Computed values

4H-SiC (space group P63mc), Ga on Si's site next to vanadium (V, which isn't a vacancy) on Si's site, on the hexagonal site of Si and the quasi-cubic site of Si, net spin 1 μB at charge -1 and 2 μB at charge -2 | DD-r²SCAN (remark: the pair isn't bound at some charges; such barriers missed their lab check, and real ones can be far lower) | ΔE$_{b}$ for electron capture, q = -1 (classical, from potential energy curves along the configuration coordinate): 0.14 eV | electron capture barrier from Marcus theory (initial charge state -1): 0.14 eV
pristine tantalum (110) substrate, C atom (in CH3; bonded to 3 H, and to 3 Ta of the surface) of the adsorbed product of the step GaMe3 → GaMe2* + Me*, coverage 0.81 per nm² | r²SCAN+rVV10 (remark: the product may have lower forms) | smallest bond length d(C–H): 1.11 Å | maximum bond distance r$_{max}$(C–H): 1.12 Å | shortest adsorbate–surface C–Ta distance: 2.39 Å | maximum bond length r$_{max}$(C–Ta_surf): 2.45 Å | perpendicular height above the outermost heavy atom of the adsorbate-free substrate: 1.7 Å